[r²SCAN ΔSCF] a-InGaZnO4 at a low density of 5.53 g/cm³, In atom (neighbours O at 2.03, 2.15, 2.15 and 2.31 Å; H at 1.81 Å; nearest metal Zn at 3.16 Å; 1.81 Å from the defect) at an O vacancy holding two H (charge 0; as two H on metals; the missing O was bonded to 2 In and 2 Zn; nearest metals In at 2.0 Å, Zn at 2.2 Å, In at 2.3 Å, Zn at 2.5 Å and Zn at 3.5 Å) (remark: not checked against measurements; a learned potential made the glass): In 3d XPS binding energy shift vs. the mean over In atoms in the defect-free film = 0.17 eV